At the r2SCAN level, marcasite-type RuSb2 in Pnnm shows an elastic stiffness C11 of 251 GPa, an elastic stiffness C12 of 85.4 GPa, an elastic stiffness C13 of 79.0 GPa, an elastic stiffness C22 of 296 GPa, an elastic stiffness C23 of 34.3 GPa and an elastic stiffness C33 of 207 GPa.
At the r2SCAN level, BaPaO3 in Pm-3m shows an elastic stiffness C11 of 234 GPa, an elastic stiffness C12 of 70.3 GPa and an elastic stiffness C44 of 42.8 GPa.
According to r²SCAN+U, CrVO3 in #1 has a largest magnetic moment from the spin density integrated over an atomic sphere of 2.40 Bohr magnetons.
According to r2SCAN, Sr2GaSi in #38 has a width of the photon-energy range with hyperbolic dispersion of 0.32 eV and a mean ε2 over 800–2500 nm (interband only, no Drude term) of 8.1.